SOGGA11 run on AsS3F (Pc), on the lattice of PS3F finished: hole mass (harmonic mean over directions) = 0.920 m_e
DFT-r2SCAN run on Sr2CPNIBr (Pm) (remark: doubtful) finished: hole mass (harmonic mean over directions) = 1.581 m_e
rVV10 run on C2H12Ga2N2 (P21/c), P = 4 GPa (remark: doubtful) finished: hole mass (harmonic mean over directions) = 1.703 m_e
DFT (LDA) run on Ag2MnS4Sn (I-4) (remark: doubtful: the gap is so narrow that the bands may be inverted) finished: hole mass (harmonic mean over directions) = 0.364 m_e
DFT-PBEsol run on Hg2Mg3S3Te2 (I-4m2) (remark: doubtful) finished: hole mass (harmonic mean over directions) = 0.239 m_e
rVV10 run on C6H8N2O2 (P21/c), +1.2% (001) biaxial strain finished: hole mass (harmonic mean over directions) = 2.918 m_e, energy relative to the unstrained cell = 0.188 meV/atom, mean in-plane stress, positive in tension = 0.306 GPa
LMBJ run on MgGeO3 (P21/m), -1.5% uniaxial strain along [010] (remark: doubtful) finished: hole mass (harmonic mean over directions) = 4.325 m_e
GLLB-SC run on SSe2 (C2) (remark: doubtful) finished: hole mass (harmonic mean over directions) = 0.534 m_e